DFT results

Task: estimate the PBEsol result for Si: the Si(001) surface with 1 Al and 3 N added, structure bf1e60.
Answer: E − E_initial 0.64 eV